Computed values

Calculations on a free-standing (111) film of 3 cation layers cut from polar orthorhombic (Pca21) Hf0.5Zr0.5O2 (polar axis c, Hf and Zr in alternate planes, with 4 H2O taken up on each face and 1 × (H⁺ taken off on the positive face and H⁺ added on the negative face) per 45 Å² cell) with r2SCAN+rVV10 (remark: not checked against measurements) yield a (d_1,2 − d_bulk)/d_bulk for cation planes numbered from the +P face of 0.1 % and a (d_2,3 − d_bulk)/d_bulk for cation planes numbered from the +P face of -0.3 %.
Calculations on a free-standing (001) film of 6 cation layers cut from brookite (Pbca) TiO2 (indexed on a 9.2 × 5.4 × 5.1 Å cell, with 2 × (O replaced by 2 F) on each face per 50 Å² cell) with r2SCAN+rVV10 (remark: not checked against measurements) yield a percent change in the distance between cation planes 1 and 2 with respect to the bulk (counting from the side with the higher vacuum level) of 0.6 %, a percent change in the distance between cation planes 2 and 3 with respect to the bulk (counting from the side with the higher vacuum level) of -0.2 %, a percent change in the distance between cation planes 3 and 4 with respect to the bulk (counting from the side with the higher vacuum level) of -0.3 %, a percent change in the distance between cation planes 4 and 5 with respect to the bulk (counting from the side with the higher vacuum level) of -0.2 % and a percent change in the distance between cation planes 5 and 6 with respect to the bulk (counting from the side with the higher vacuum level) of 0.4 %.
Calculations on a free-standing α-Al₂O₃(112̄0) slab (corundum, R3̄c) with 5 cation layers (indexed with a = 4.8 Å, b = 4.8 Å, c = 13.0 Å, no adsorbates) with r2SCAN+rVV10 (remark: this method missed its lab check) yield a cation layer 1–2 spacing change vs. bulk (layer 1 at surface, avg. of both sides) of -0.7 % and a cation layer 2–3 spacing change vs. bulk (layer 1 at surface, avg. of both sides) of 0.3 %.
Calculations on a Pca2_1 HfO₂ (001) slab in vacuum (6 cation layers) (polar along c, each face with 1 NH in place of 1 O per 26 Å² surface cell, polarity labels refer to the as-cut slab) with r2SCAN+rVV10 (remark: not checked against measurements; the film left that phase as it relaxed, and what it became depends on the search) yield a (d_1,2 − d_bulk)/d_bulk for cation planes numbered from the +P face of 3.9 %, a (d_2,3 − d_bulk)/d_bulk for cation planes numbered from the +P face of 4.6 %, a (d_3,4 − d_bulk)/d_bulk for cation planes numbered from the +P face of 4.4 %, a (d_4,5 − d_bulk)/d_bulk for cation planes numbered from the +P face of 4.6 % and a (d_5,6 − d_bulk)/d_bulk for cation planes numbered from the +P face of 3.9 %.
With r2SCAN+rVV10, we obtain for a Pca2_1 ZrO₂ (111) slab in vacuum (4 cation layers) (c-axis polarization, per 46 Å² cell: 1 extra F⁻ on the positive side, 1 F in place of O on the negative side) (remark: not checked against measurements) a (d_1,2 − d_bulk)/d_bulk for cation planes numbered from the +P face of 0.1 %, a (d_2,3 − d_bulk)/d_bulk for cation planes numbered from the +P face of 0.0 % and a (d_3,4 − d_bulk)/d_bulk for cation planes numbered from the +P face of -0.4 %.
Calculations on a (100) slab in vacuum with 6 cation layers cleaved from bulk α-PbO₂-type GeO₂ (space group Pbcn) (indexed with a = 4.3 Å, b = 5.3 Å, c = 4.8 Å, no adsorbates) with r2SCAN+rVV10 (remark: this method missed its lab check) yield a cation layer 1–2 spacing change vs. bulk (layer 1 at surface, avg. of both sides) of -1.7 %, a cation layer 2–3 spacing change vs. bulk (layer 1 at surface, avg. of both sides) of -0.2 % and a cation layer 3–4 spacing change vs. bulk (layer 1 at surface, avg. of both sides) of 0.2 %.
With r2SCAN+rVV10, we obtain for a (210)-cut slab of B1-MgO (Fm-3m) with 9 cationic layers and vacuum on both sides (no adsorbates) (remark: this method missed its lab check) a cation layer 1–2 spacing change vs. bulk (layer 1 at surface, avg. of both sides) of 1.7 %, a cation layer 2–3 spacing change vs. bulk (layer 1 at surface, avg. of both sides) of -22.0 %, a cation layer 3–4 spacing change vs. bulk (layer 1 at surface, avg. of both sides) of 16.6 % and a cation layer 4–5 spacing change vs. bulk (layer 1 at surface, avg. of both sides) of -3.7 %.
With r2SCAN+rVV10, we obtain for a (101̄0) slab in vacuum with 6 cation layers cleaved from bulk wurtzite ZnO (space group P6_3mc) (2×1 supercell, 1 × (O adsorbed as peroxide) per 34 Å² cell on each surface) (remark: not checked against measurements) a cation layer 1–2 spacing change vs. bulk (layer 1 at surface, avg. of both sides) of -0.7 %, a cation layer 2–3 spacing change vs. bulk (layer 1 at surface, avg. of both sides) of -0.2 % and a cation layer 3–4 spacing change vs. bulk (layer 1 at surface, avg. of both sides) of 0.0 %.